With HSE06 on r2SCAN geometries, we obtain for an O atom (bonded to 1 In, 1 Ga and 2 Zn; to 1 Ga and 2 Zn without the defect; 3.55 Å from the defect) at an O vacancy (charge +2; the missing O was bonded to 1 Ga and 3 Zn; nearest metals Zn at 2.1 Å, Zn at 2.1 Å, Ga at 2.1 Å, Zn at 2.3 Å and Ga at 3.1 Å) in amorphous InGaZnO4 (remark: such values missed their lab check; a learned potential made the glass; the sign means little, as η is near 1) a ¹⁷O quadrupolar coupling constant C_Q of -1.88 MHz.